We ran r2SCAN+D3(BJ) on SnMgO<sub>2</sub> (space group I4mm, tetragonal) and found that its C<sub>33</sub> is 97.25 GPa, its C<sub>44</sub> is 16.40 GPa and its ν<sub>VRH</sub> is 0.339.
When Ta2Mn4GeSi (space group P4/mmm) (on the lattice of V2Mn4GeSi) is calculated with PBEsol, the C<sub>33</sub> is 646.6 GPa, the C<sub>44</sub> is 140.0 GPa, the ν<sub>VRH</sub> is 0.325, the polycrystalline P-wave velocity is 6.862 km/s, the aggregate shear-wave velocity V<sub>S</sub> is 3.497 km/s and the Debye temperature Θ<sub>D</sub> from the average sound velocity is 519.5 K.
When AgYO<sub>2</sub> (space group P6<sub>3</sub>/mmc, hexagonal) is calculated with PBEsol, the C<sub>33</sub> is 268.1 GPa, the C<sub>44</sub> is 9.99 GPa and the ν<sub>VRH</sub> is 0.379.
When AlPt<sub>5</sub>Ge (space group P4/mmm, tetragonal) (on the lattice of Pt5InGe) is calculated with HSE06, the C<sub>33</sub> is 241.9 GPa, the C<sub>44</sub> is 77.82 GPa, the ν<sub>VRH</sub> is 0.321, the polycrystalline P-wave velocity is 4.085 km/s, the aggregate shear-wave velocity V<sub>S</sub> is 2.098 km/s and the Debye temperature Θ<sub>D</sub> from the average sound velocity is 276.2 K.
When In<sub>2</sub>AuTi<sub>3</sub> (space group P4/mmm, tetragonal) is calculated with PBEsol, the C<sub>33</sub> is 171.1 GPa, the C<sub>44</sub> is 92.56 GPa, the ν<sub>VRH</sub> is 0.287, the polycrystalline P-wave velocity is 4.761 km/s, the aggregate shear-wave velocity V<sub>S</sub> is 2.604 km/s and the Debye temperature Θ<sub>D</sub> from the average sound velocity is 331.5 K.
When LiSr2AgO4 (space group P4/mmm) is calculated with LDA, the C<sub>33</sub> is 180.3 GPa, the C<sub>44</sub> is 45.61 GPa, the ν<sub>VRH</sub> is 0.272, the polycrystalline P-wave velocity is 5.726 km/s, the aggregate shear-wave velocity V<sub>S</sub> is 3.206 km/s and the Debye temperature Θ<sub>D</sub> from the average sound velocity is 449.9 K.
When AsInS2 (space group R3m) is calculated with PBEsol, the C<sub>33</sub> is 42.12 GPa, the C<sub>44</sub> is 14.46 GPa, the ν<sub>VRH</sub> is 0.265, the polycrystalline P-wave velocity is 3.563 km/s, the aggregate shear-wave velocity V<sub>S</sub> is 2.015 km/s and the Debye temperature Θ<sub>D</sub> from the average sound velocity is 239.1 K.
We ran r2SCAN on Au6InSb (space group I4/mmm) and found that its C<sub>33</sub> is 227.3 GPa, its C<sub>44</sub> is 17.76 GPa, its ν<sub>VRH</sub> is 0.414, its polycrystalline P-wave velocity is 3.044 km/s, its aggregate shear-wave velocity V<sub>S</sub> is 1.167 km/s and its Debye temperature Θ<sub>D</sub> from the average sound velocity is 146.9 K.